DFT results

## Sr2ScSbO6 (space group P21/c), temperature: 300
r²SCAN results
lattice thermal conductivity in its best direction at 300 K by the Boltzmann equation in r2SCAN: 3.80 W/(m K)
mean lattice thermal conductivity with one isotope of each element at 300 K by the Boltzmann equation in r2SCAN: 3.47 W/(m K)
share of the heat-carrying phonons' scattering that is by four-phonon collisions at 300 K by the Boltzmann equation in r2SCAN: 13 %
free path beyond which half of the heat is carried at 300 K by the Boltzmann equation in r2SCAN: 17.6 nm

## SrScO(BO3) (space group Pnma), temperature: 300
r²SCAN results
lattice thermal conductivity in its best direction at 300 K by the Boltzmann equation in r2SCAN: 7.97 W/(m K)
mean lattice thermal conductivity with one isotope of each element at 300 K by the Boltzmann equation in r2SCAN: 5.37 W/(m K)
share of the heat-carrying phonons' scattering that is by four-phonon collisions at 300 K by the Boltzmann equation in r2SCAN: 8 %
free path beyond which half of the heat is carried at 300 K by the Boltzmann equation in r2SCAN: 20.3 nm

## ZnRh2O4 (space group Fd-3m), temperature: 300, grain: 20
r²SCAN results
lattice thermal conductivity in its best direction at 300 K by the Boltzmann equation in r2SCAN: 52.66 W/(m K)
mean lattice thermal conductivity with one isotope of each element at 300 K by the Boltzmann equation in r2SCAN: 54.88 W/(m K)
share of the heat-carrying phonons' scattering that is by four-phonon collisions at 300 K by the Boltzmann equation in r2SCAN: 6 %
free path beyond which half of the heat is carried at 300 K by the Boltzmann equation in r2SCAN: 178.2 nm